Simulation summary

compound; space group; case; method; result
β-Ga2O3; C2/m; Si–Mg complex (SiGa–MgGa), charge +1, spin 1/2, on the Ga site with 4 O at a mean 1.84 Å and the Ga site with 6 O at a mean 2.00 Å, about C1 symmetry, nucleus: Ga with 4 O at 1.81 to 1.92 Å, 1.92 Å from the atom with the most spin; HSE06; "quadrupole coupling eQVzz/h of ⁶⁹Ga 36.3 MHz; field-gradient asymmetry η 0.13; net spin on the atom (in its Voronoi cell) -0.006 electrons; net s spin on the atom (in its PAW sphere) -0.005 electrons; net p spin on the atom (in its PAW sphere) -0.010 electrons; net d spin on the atom (in its PAW sphere) 0.005 electrons"
wurtzite GaN; P63mc; Fe on Ga's site next to O on N's site, charge 0, spin 2, about Cs symmetry, nucleus: Ga with 4 N at 1.92 to 1.96 Å, 3.09 Å from the atom with the most spin, mean of 2 alike; PBEsol on HSE06 geometries; "quadrupole coupling eQVzz/h of ⁶⁹Ga -5.48 MHz; net spin on the atom (in its Voronoi cell) 0.011 electrons"